| formula | space group | case | functional | remark | result | experiment |
|---|---|---|---|---|---|---|
| cubic LaAu(110) surface | #221 | 15.8-Å-thick slab | PBE | - | workfunction 2.10 eV | - |
| monoclinic Zn2Al5 | #12 | substitutional tin impurity at the zinc site (SnZn), +1.5% equibiaxial strain in (001) ∥ cubic {311}, replacing 1 in every 10 | vdW-DF-cx | - | mean density of states in a window of roughly ±0.4 eV centred on E_F 0.368 states/eV per atom | - |
| tetragonal Hf5Co4Ni | #123 | substitutional scandium impurity at the hafnium site (ScHf) (site 3 of 3), Sc doping level: 10% | LDA | doubtful | total spin magnetic moment of the cell 0.000 Bohr magnetons; max. atomic spin moment m_s 0.000 Bohr magnetons | - |
| corundum-type In2O3(10-11) surface | #167 | 9.2-Å-thick slab | HSEsol | - | conduction band minimum below the vacuum level 5.67 eV | In2O3 (Ia-3): electron affinity = 4.5 eV |
| trigonal TaNbC2 | #164 | substitutional bismuth impurity at the niobium site (BiNb), 1 in every 8 substituted | PBE | - | mean density of states in a window of roughly ±0.4 eV centred on E_F 0.346 states/eV per atom | - |
| α-Sn | Fd-3m | P substituting for Sn, 1 in 32 | PET-OMat-S (machine-learned potential) | - | substitution energy E_sub 0.44 eV | - |
| pyrite-type PdAs2 | - | neutral oxygen at an interstitial site (O_i), 24 atoms/cell | LDA | - | maximum host-atom displacement Δr_max 0.484 Å | - |
| orthorhombic LiNa3O2 | #72 | - | MACE-MPA-0 (machine-learned potential) | - | average volume per atom 15.5 A^3/atom | - |
| WMoN2 | P3m1 | Nb substituting for W (site 2 of 2), 1 in 8 | LDA | - | mean density of states in a window of roughly ±0.4 eV centred on E_F 0.408 states/eV per atom | - |
| rhombohedral CoAl3 | #166 | - | EAM (force field) | - | average volume per atom 14.1 A^3/atom | - |
| monoclinic NiBi2(001) surface | #12 | 21.8-Å-thick slab | PBE | - | workfunction 4.00 eV | - |
| orthorhombic BeZn2S2Te(010) surface | #44 | 7.8-Å-thick slab | LAK | - | VBM depth below vacuum 4.98 eV | - |
| MoP | P-6m2 | (11-20) surface, 6.4 Å film | r²SCAN | - | workfunction 4.60 eV | - |
| Sn2MoWO10 | Pm | - | r²SCAN | doubtful: the cell and its end members may not have kept one structure | energy of mixing ΔE_mix (reference states: SnWO5 and SnMoO5, both in space group Pmc21) 0.613 meV per atom | - |
| monoclinic HfPtS4 | #10 | - | LDA (VWN) | doubtful: the cell's symmetry or starting geometry may have kept it from a lower structure | electron effective mass 0.45 m₀ | - |
| rhombohedral GaSbP6(11-20) surface | #160 | 14.5-Å-thick slab | PBEsol | - | workfunction 4.87 eV | - |